Simulation summary

[PBEsol, at the ground state's structure] GdNaSe2 (No. 166): estimated depth of the Ce³⁺ 5d level below the conduction band edge = 0.16 eV